DFT results

At the HSE level, neutral Ga on the Y site (6-fold site) in yttrium gallium nitride (Y4GaN3) in P6_3/mmc (48-atom host supercell) shows a DOS near EF (about ±0.4 eV) of 0.197 states/eV per atom.

According to GGA-PBEsol, ordered ZnSn0.5Ge0.5As2 in C2 has an atomic volume of 23.7 Å³ per atom.

At the AM05 level, H6Cu3ZnO6Cl2 in P-3m1 shows a largest atomic spin magnetic moment of 0.586 μB.

According to r²SCAN+D3(BJ), a (001) slab of barium titanium sulfide (BaTiS4) in C2/c (11.1 Å slab) has an electron affinity χ of 3.90 eV.

According to HSE12s, Cr substituting for Nb in HfNb2Mo in P4/mmm (1 in 16) has a DOS near EF (about ±0.4 eV) of 0.958 states/eV per atom.

According to r²SCAN, a (001) slab of barium gold germanide (BaAuGe2) in Cmcm (4.5 Å slab) has a mean nearest-neighbour distance of 2.711 Å, a height difference between the highest and lowest nuclei in the film of 2.742 Å and a minimum atomic pair distance r_min of 2.349 Å.

At the HSE03 level, a Mn-on-Ti substitution in titanium niobium silicide (Ti2NbSi2) in P4/mbm (1-in-12 replacement) shows a DOS near EF (about ±0.4 eV) of 0.411 states/eV per atom, a spin polarization near the Fermi level of 4.75 %, a net μ_spin per cell of 2.714 μB and a largest atomic spin magnetic moment of 3.773 μB.

According to r²SCAN, TiWN2 in P3m1 has a DOS near EF (about ±0.4 eV) of 0.561 states/eV per atom.

According to r²SCAN, intermetallic Ag5Cu in P-3m1 has an atomic volume of 16.4 Å³ per atom.

According to r²SCAN, a Li-on-Zn substitution (site 2 of 3) in ordered Cd0.5Zn0.5S0.5Se0.5 in Pmm2 (1-in-6 replacement) has a substitution energy of 0.45 eV.

At the PET-MAD-S 1.6 (machine-learned potential) level, intermetallic Sc3Au2Ga4 in C2/m shows an atomic volume of 18.3 Å³ per atom.

According to GGA-PBEsol, a Se-on-Cl substitution in a sheet of ZrBrCl (x_Se = 12.5%) (remark: doubtful) has an electron affinity χ of 4.45 eV.

At the GGA-PBEsol level, intermetallic Sn2HgBi2 in P-1 shows a softest optical mode frequency at q = 0 (negative if unstable) of 57.22 cm^-1.

According to r²SCAN, a (001) slab of ordered CdS0.5Se0.5 in Pmmn (7.8 Å slab) has a mean nearest-neighbour distance of 2.625 Å, a height difference between the highest and lowest nuclei in the film of 6.117 Å and a minimum atomic pair distance r_min of 2.564 Å.

According to HSE, intermetallic Zr4PtCu in P4/mmm has a DOS near EF (about ±0.4 eV) of 0.518 states/eV per atom.

At the HSE level, HgAg2SiSe4 in I-42m shows a computed band-gap energy of 0.89 eV.